Relaxed structures from a DFT study of Si on As's site at the Al core of the 30° Shockley partial in AlAs (F-43m)

They can include metastable forms and reference structures, such as a clean host or a free molecule. Learned potentials proposed many of the starting structures, and made any amorphous part.

The defect in the dipole's cell (Al288As287Si, charge -1), relaxed in r2SCAN:
576
Lattice="21.4726 -19.6914 0.9582 20.3661 19.6914 -0.876 0 0 16.0645" pbc="T T T"
As 12.515 9.401 -0.367
Al 14.845 10.225 -0.254
Al 28.774 10.247 -0.312
As 17.22 6.138 -0.202
As 24.189 6.136 -0.166
Al 19.54 6.953 -0.167
Al 26.493 6.967 -0.214
As 19.516 9.411 -0.185
As 26.468 9.415 -0.227
Al 21.835 10.23 -0.177
As 14.87 12.694 -0.238
Al 17.203 13.505 -0.159
Al 24.157 13.512 -0.17
As 21.951 2.855 -0.084
Al 17.286 3.68 -0.134
Al 24.251 3.682 -0.099
As 21.84 12.687 -0.145
As 17.266 15.968 -0.077
As 24.182 15.966 -0.091
Al 15.241 0.404 0.022
Al 22.09 0.399 0.034
Al 19.598 16.802 -0.047
As 12.997 -0.469 0.092
Al 26.888 -2.885 0.246
Al 13.017 -2.93 0.258
As 29.341 -6.962 0.391
Al 10.753 -6.302 0.445
As 31.685 -3.62 0.413
Al 31.676 -6.109 0.482
As 10.78 -3.899 0.452
As 8.408 -7.008 0.597
Al 6.125 -2.88 0.74
Al 34.037 -2.841 0.807
As 6.189 -0.423 0.972
As 41.219 -0.422 1.048
Al 3.939 0.426 0.988
Al 38.932 0.416 1.1
As 34.178 -0.372 1.168
As 4.239 2.877 1.223
Al 6.617 3.642 1.325
As 6.661 6.117 1.399
Al 34.539 3.767 1.475
As 34.586 6.209 1.51
As 32.232 3.027 1.647
Al 9.005 6.916 1.566
Al 11.348 10.248 1.617
As 11.447 2.801 1.677
As 13.711 6.125 1.715
Al 29.945 7.027 1.675
As 29.942 9.461 1.68
As 9.617 -0.633 1.817
Al 13.766 3.661 1.79
As 20.714 6.137 1.849
As 27.658 6.157 1.789
Al 16.037 6.948 1.793
Al 23.026 6.957 1.843
As 16.023 9.41 1.764
As 22.998 9.412 1.827
Al 18.349 10.226 1.821
Al 25.311 10.236 1.79
As 18.363 12.687 1.85
As 25.309 12.686 1.82
As 18.472 2.863 1.895
As 25.414 2.86 1.917
Al 20.781 3.681 1.913
Al 27.704 3.703 1.866
Al 20.687 13.51 1.871
Al 23.051 16.807 1.937
As 30.069 -0.438 1.979
Al 11.816 0.377 2.046
Al 18.646 0.409 2.042
Al 25.544 0.404 2.05
As 20.73 15.968 1.951
As 16.364 -0.422 2.06
As 23.25 -0.425 2.063
As 18.747 -16.815 2.198
Al 21.072 -15.985 2.168
As 21.142 -13.524 2.246
As 21.078 -3.693 2.185
Al 16.457 -2.877 2.189
Al 23.39 -2.882 2.197
Al 16.533 -12.68 2.304
Al 23.472 -12.71 2.263
As 16.533 -10.23 2.326
As 23.492 -10.248 2.287
Al 18.849 -9.417 2.283
Al 25.825 -9.445 2.34
As 18.825 -6.963 2.264
As 25.812 -6.98 2.307
Al 14.198 -6.172 2.326
Al 21.141 -6.151 2.253
As 14.171 -3.723 2.268
As 28.09 -3.7 2.289
Al 30.414 -2.857 2.334
Al 32.2 0.671 2.302
Al 11.909 -9.469 2.443
As 11.911 -7.044 2.449
Al 28.141 -6.164 2.375
Al 9.6 -3.032 2.417
As 30.497 -10.291 2.476
As 32.839 -6.961 2.526
Al 7.256 -6.183 2.626
Al 35.18 -6.17 2.72
As 7.267 -3.74 2.701
As 35.235 -3.701 2.799
Al 37.588 -2.893 2.897
As 2.777 -0.421 2.96
Al 7.561 0.317 2.963
Al 0.51 0.422 3.008
As 37.793 -0.432 3.094
Al 35.502 0.382 3.166
As 7.837 2.778 3.317
As 35.66 2.86 3.43
Al 33.434 7.016 3.54
Al 10.203 3.566 3.636
As 10.186 6.061 3.597
As 12.516 9.406 3.647
Al 31.135 3.838 3.691
As 31.106 6.266 3.672
Al 12.512 6.926 3.7
Al 28.779 10.262 3.706
As 14.97 2.855 3.831
As 17.222 6.138 3.815
Al 26.496 6.976 3.799
As 19.519 9.412 3.831
As 26.473 9.425 3.789
Al 14.848 10.223 3.762
Al 21.838 10.233 3.839
As 14.87 12.692 3.78
Al 24.163 13.519 3.842
As 21.951 2.859 3.936
As 28.888 2.866 3.852
Al 17.285 3.679 3.884
Al 24.252 3.685 3.917
As 24.192 6.141 3.853
Al 19.542 6.953 3.85
As 21.846 12.69 3.869
Al 17.203 13.504 3.861
As 17.258 15.967 3.946
As 24.201 15.972 3.913
Al 15.172 0.403 4.036
Al 28.994 0.39 4.024
Al 19.591 16.801 3.974
As 12.9 -0.441 4.1
As 19.799 -0.416 4.07
As 26.698 -0.425 4.082
Al 22.095 0.404 4.062
As 22.214 -16.81 4.168
Al 17.601 -15.986 4.22
Al 24.558 -15.988 4.192
As 17.61 -3.692 4.21
As 24.575 -3.701 4.225
Al 19.912 -2.872 4.184
As 17.67 -13.524 4.295
As 24.629 -13.525 4.272
Al 19.991 -12.702 4.262
As 20.004 -10.242 4.29
Al 15.378 -9.415 4.347
Al 22.328 -9.428 4.292
As 15.357 -6.967 4.335
As 22.309 -6.968 4.27
Al 24.635 -6.162 4.3
Al 17.664 -6.145 4.274
Al 12.988 -2.897 4.257
Al 26.895 -2.88 4.265
Al 26.976 -12.738 4.356
As 27.001 -10.263 4.361
As 13.071 -10.241 4.442
As 29.345 -6.96 4.408
Al 10.737 -6.213 4.447
As 10.727 -3.787 4.434
As 31.701 -3.599 4.398
Al 29.336 -9.443 4.463
Al 31.675 -6.098 4.499
As 8.412 -6.99 4.612
Al 6.149 -2.862 4.747
Al 34.08 -2.873 4.813
As 6.233 -0.411 4.918
Al 32.282 0.671 4.905
Al 3.969 0.418 4.962
As 41.205 -0.424 5.088
Al 38.925 0.414 5.134
As 34.419 -0.45 5.211
As 4.252 2.872 5.228
Al 6.642 3.608 5.326
As 6.67 6.095 5.403
Al 34.574 3.774 5.459
As 34.6 6.214 5.524
Al 9.01 6.908 5.575
Al 11.347 10.248 5.631
As 9.453 -0.56 5.682
As 11.442 2.795 5.701
As 32.289 3.005 5.665
As 13.711 6.123 5.729
Al 29.947 7.037 5.693
As 29.941 9.472 5.703
Al 13.753 3.656 5.808
Al 27.71 3.704 5.837
As 27.661 6.159 5.799
Al 16.035 6.947 5.808
As 16.024 9.41 5.781
As 22.999 9.415 5.844
Al 18.35 10.226 5.836
Al 25.311 10.242 5.805
As 25.311 12.692 5.835
As 18.467 2.864 5.914
As 25.419 2.862 5.929
Al 20.777 3.681 5.931
As 20.713 6.138 5.867
Al 23.025 6.96 5.858
As 18.368 12.687 5.866
Al 20.692 13.511 5.885
Al 23.068 16.81 5.942
As 30.297 -0.361 6.028
As 20.744 15.97 5.963
As 16.326 -0.414 6.07
As 23.254 -0.423 6.092
Al 11.637 0.339 6.064
Al 18.618 0.409 6.057
Al 25.55 0.405 6.073
As 18.745 -16.815 6.209
Al 21.069 -15.983 6.184
As 21.08 -3.69 6.207
Al 16.432 -2.868 6.205
Al 23.394 -2.88 6.214
As 21.143 -13.522 6.262
Al 16.543 -12.673 6.317
Al 23.473 -12.704 6.279
As 16.538 -10.223 6.348
As 23.497 -10.241 6.302
Al 18.853 -9.412 6.302
As 18.826 -6.958 6.286
As 25.826 -6.968 6.321
Al 14.184 -6.146 6.341
Al 21.142 -6.147 6.272
As 14.139 -3.696 6.28
As 28.125 -3.674 6.297
Al 30.454 -2.815 6.336
Al 25.831 -9.436 6.355
Al 28.157 -6.146 6.394
Al 9.554 -2.859 6.418
As 30.498 -10.296 6.491
Al 11.898 -9.43 6.454
As 11.888 -6.995 6.453
As 32.836 -6.958 6.539
Al 7.255 -6.165 6.639
Al 35.181 -6.183 6.745
As 7.268 -3.729 6.715
As 35.236 -3.716 6.83
Al 37.588 -2.897 6.925
As 2.809 -0.417 6.958
Al 7.589 0.316 6.968
Al 0.535 0.42 7.023
As 37.803 -0.434 7.15
Al 35.54 0.442 7.196
As 7.826 2.785 7.347
As 35.684 2.894 7.441
Al 33.436 7.03 7.542
Al 10.189 3.572 7.643
As 10.185 6.065 7.614
Al 31.115 3.797 7.655
As 31.121 6.233 7.678
Al 12.511 6.926 7.711
As 12.518 9.403 7.659
Al 28.776 10.272 7.722
As 14.96 2.857 7.849
As 17.218 6.139 7.833
Al 26.495 6.974 7.809
As 19.517 9.413 7.849
As 26.472 9.425 7.804
Al 14.848 10.222 7.78
As 14.876 12.689 7.803
As 28.863 2.901 7.858
Al 17.274 3.679 7.901
Al 24.251 3.685 7.926
As 24.19 6.141 7.868
Al 19.537 6.954 7.866
Al 21.836 10.235 7.855
As 21.845 12.692 7.886
Al 17.208 13.503 7.877
Al 24.163 13.522 7.855
As 24.201 15.975 7.93
Al 15.123 0.401 8.049
Al 29.047 0.455 7.983
As 21.949 2.858 7.951
As 17.279 15.966 7.96
Al 19.613 16.801 7.99
As 12.845 -0.424 8.11
As 19.774 -0.414 8.088
As 26.762 -0.419 8.079
Al 22.079 0.402 8.08
As 22.22 -16.81 8.179
Al 17.63 -15.975 8.239
Al 24.566 -15.99 8.195
As 17.592 -3.684 8.227
As 24.589 -3.693 8.235
Al 19.9 -2.87 8.2
As 17.68 -13.517 8.31
As 24.632 -13.527 8.283
Al 20 -12.697 8.28
As 20.012 -10.239 8.305
Al 22.335 -9.424 8.308
As 22.318 -6.965 8.285
Al 24.644 -6.156 8.315
Al 17.653 -6.138 8.29
Al 12.952 -2.873 8.278
Al 26.915 -2.882 8.276
Al 26.98 -12.74 8.355
As 27.002 -10.265 8.371
Al 15.371 -9.404 8.36
As 15.342 -6.954 8.351
As 29.344 -6.962 8.426
As 10.681 -3.734 8.431
As 31.675 -3.609 8.404
As 13.057 -10.217 8.455
Al 29.337 -9.444 8.478
Al 10.718 -6.162 8.457
Al 31.676 -6.107 8.525
As 8.407 -6.983 8.627
Al 6.149 -2.862 8.754
Al 34.039 -2.917 8.832
As 6.241 -0.408 8.922
Al 3.98 0.42 8.971
As 41.243 -0.426 9.118
As 34.313 -0.436 9.153
Al 38.959 0.415 9.167
As 4.247 2.876 9.241
Al 6.626 3.642 9.325
As 6.664 6.118 9.417
Al 34.603 3.785 9.47
As 34.596 6.219 9.528
Al 32.241 0.662 9.564
Al 9.008 6.914 9.589
Al 11.35 10.248 9.642
As 11.434 2.806 9.715
As 32.278 3.043 9.679
As 13.707 6.129 9.747
Al 29.954 7.025 9.698
As 29.943 9.466 9.713
Al 13.745 3.662 9.824
As 27.662 6.167 9.814
Al 16.032 6.949 9.826
As 16.022 9.413 9.802
Al 25.307 10.239 9.819
As 9.462 -0.543 9.902
As 18.456 2.861 9.929
As 25.416 2.861 9.941
Al 20.769 3.678 9.945
Al 27.697 3.715 9.862
As 20.708 6.135 9.882
Al 23.02 6.958 9.873
As 22.995 9.412 9.859
Al 18.348 10.229 9.854
As 18.368 12.691 9.886
As 25.305 12.688 9.85
Al 20.694 13.513 9.904
As 20.751 15.973 9.988
Al 23.08 16.812 9.964
As 16.273 -0.411 10.098
As 23.276 -0.423 10.089
As 30.178 -0.417 10.066
Al 11.636 0.358 10.111
Al 18.58 0.405 10.075
Al 25.579 0.405 10.069
As 18.759 -16.814 10.232
Al 21.085 -15.986 10.202
As 21.087 -3.69 10.214
Al 16.41 -2.864 10.224
Al 23.404 -2.881 10.225
As 21.149 -13.525 10.28
Al 16.547 -12.673 10.329
Al 23.478 -12.708 10.294
As 23.498 -10.246 10.318
Al 18.855 -9.413 10.314
As 18.829 -6.959 10.293
As 25.824 -6.972 10.335
Al 21.146 -6.147 10.284
As 14.11 -3.684 10.302
As 28.119 -3.679 10.306
As 16.538 -10.225 10.354
Al 25.831 -9.439 10.367
Al 28.155 -6.15 10.417
Al 14.168 -6.135 10.36
Al 30.483 -2.896 10.423
As 30.498 -10.294 10.508
Al 11.887 -9.399 10.472
As 11.858 -6.95 10.48
Al 9.54 -2.857 10.456
As 32.835 -6.973 10.559
Al 7.247 -6.171 10.652
As 7.261 -3.739 10.726
Al 35.169 -6.17 10.756
As 35.242 -3.698 10.844
Al 37.586 -2.903 10.926
Al 7.535 0.381 10.941
As 2.861 -0.416 10.998
As 37.753 -0.43 11.141
Al 0.569 0.414 11.059
Al 35.488 0.46 11.204
As 7.798 2.828 11.355
As 35.674 2.905 11.462
Al 10.172 3.576 11.646
As 10.181 6.068 11.634
Al 33.44 7.018 11.556
Al 31.085 3.802 11.711
As 31.119 6.232 11.695
Al 12.508 6.928 11.731
As 12.513 9.407 11.68
Al 28.779 10.267 11.734
As 17.213 6.132 11.849
Al 26.492 6.979 11.826
As 26.471 9.428 11.818
Al 14.841 10.231 11.797
As 14.864 12.702 11.819
As 14.947 2.85 11.867
As 28.843 2.896 11.882
Al 17.269 3.672 11.92
Al 24.246 3.686 11.94
As 24.19 6.141 11.88
Al 19.534 6.95 11.883
As 19.516 9.41 11.865
Al 21.836 10.232 11.871
As 21.848 12.691 11.903
Al 17.198 13.509 11.893
Al 24.167 13.519 11.875
As 21.947 2.857 11.96
As 17.26 15.974 11.98
As 24.212 15.977 11.955
Al 19.597 16.801 12.005
As 19.789 -0.419 12.075
As 26.737 -0.43 12.104
Al 15.084 0.396 12.102
Al 22.088 0.401 12.072
Al 29.009 0.454 12.063
As 22.226 -16.814 12.203
Al 24.568 -15.995 12.214
As 17.601 -3.693 12.225
Al 19.906 -2.875 12.206
As 12.772 -0.426 12.2
Al 17.632 -15.974 12.255
As 17.677 -13.516 12.326
As 24.631 -13.532 12.303
Al 19.999 -12.699 12.294
As 20.01 -10.24 12.319
Al 22.333 -9.427 12.322
As 15.349 -6.966 12.349
As 22.315 -6.967 12.299
Al 24.642 -6.161 12.33
Al 17.658 -6.146 12.297
As 24.589 -3.698 12.252
Al 12.944 -2.874 12.319
Al 26.919 -2.895 12.292
Al 26.972 -12.732 12.371
As 26.995 -10.264 12.388
As 13.063 -10.235 12.447
Al 15.375 -9.415 12.369
As 29.346 -6.974 12.44
Si 31.69 -3.615 12.437
Al 29.328 -9.442 12.491
Al 10.696 -6.127 12.507
Al 31.671 -6.054 12.531
As 10.641 -3.667 12.515
As 8.4 -6.984 12.644
Al 6.171 -2.888 12.773
Al 33.988 -2.915 12.844
As 6.358 -0.428 12.956
Al 4.059 0.412 13.013
As 41.205 -0.422 13.117
As 34.302 -0.42 13.183
Al 38.91 0.416 13.175
As 4.256 2.873 13.263
Al 6.615 3.673 13.343
As 6.661 6.139 13.436
Al 34.591 3.779 13.507
As 34.59 6.215 13.55
Al 9.008 6.923 13.607
Al 32.238 0.657 13.703
As 11.393 2.776 13.741
As 32.264 3.043 13.712
Al 29.946 7.023 13.719
As 29.941 9.46 13.724
Al 11.349 10.253 13.669
Al 13.733 3.637 13.843
As 13.695 6.109 13.766
As 27.653 6.166 13.829
Al 16.025 6.939 13.842
As 16.017 9.405 13.813
Al 25.307 10.23 13.838
As 18.469 2.86 13.941
Al 27.681 3.718 13.893
As 20.712 6.134 13.897
Al 23.023 6.954 13.89
As 22.994 9.409 13.876
Al 18.344 10.224 13.868
As 18.365 12.687 13.896
As 25.299 12.679 13.873
Al 20.69 13.51 13.918
As 25.402 2.859 13.954
Al 20.779 3.678 13.96
As 20.744 15.971 13.997
Al 23.069 16.811 13.979
As 16.345 -0.425 14.075
As 23.245 -0.429 14.097
As 30.157 -0.421 14.117
Al 18.632 0.405 14.07
Al 25.537 0.403 14.082
Al 21.076 -15.988 14.219
As 21.081 -3.695 14.226
Al 16.44 -2.879 14.229
Al 23.396 -2.885 14.238
As 18.746 -16.815 14.251
As 21.143 -13.526 14.296
Al 16.542 -12.677 14.348
Al 23.474 -12.709 14.311
As 23.494 -10.247 14.335
Al 18.852 -9.417 14.329
As 18.826 -6.963 14.307
Al 21.142 -6.151 14.298
As 14.148 -3.718 14.295
As 28.101 -3.683 14.349
Al 11.646 0.362 14.269
As 16.535 -10.228 14.369
Al 25.827 -9.442 14.385
As 25.819 -6.976 14.355
Al 14.189 -6.167 14.366
Al 28.151 -6.154 14.415
Al 30.466 -2.911 14.361
As 30.498 -10.288 14.523
Al 11.899 -9.448 14.468
As 11.89 -7.013 14.455
As 32.835 -6.968 14.57
Al 9.55 -3.001 14.646
Al 7.244 -6.199 14.678
Al 35.162 -6.156 14.779
As 7.237 -3.761 14.771
As 35.222 -3.68 14.864
Al 37.568 -2.893 14.955
As 2.845 -0.415 14.989
Al 0.555 0.417 15.044
Al 7.36 0.41 15.072
As 37.719 -0.421 15.162
As 9.551 -0.611 15.308
Al 35.436 0.456 15.275
As 7.778 2.843 15.371
As 35.658 2.905 15.499
Al 33.432 7.01 15.584
Al 10.169 3.583 15.683
As 10.175 6.07 15.651
As 31.107 6.237 15.71
Al 31.076 3.805 15.752
Al 12.507 6.924 15.751
As 14.972 2.85 15.877
As 28.828 2.899 15.898
As 19.792 -0.419 16.101
As 26.682 -0.426 16.106
Al 28.948 0.453 16.064
As 22.223 -16.813 16.216
Al 24.565 -15.993 16.234
As 17.608 -3.696 16.245
Al 19.912 -2.875 16.224
Al 17.613 -15.976 16.276
As 17.67 -13.517 16.345
As 24.631 -13.53 16.318
Al 19.992 -12.7 16.311
As 20.005 -10.242 16.336
Al 22.328 -9.429 16.339
As 22.309 -6.97 16.316
Al 24.635 -6.164 16.346
Al 17.662 -6.15 16.316
As 24.568 -3.702 16.273
Al 26.974 -12.734 16.4
As 26.998 -10.262 16.409
Al 15.374 -9.422 16.389
As 15.353 -6.974 16.37
As 13.061 -10.242 16.468
Al 29.334 -9.442 16.507
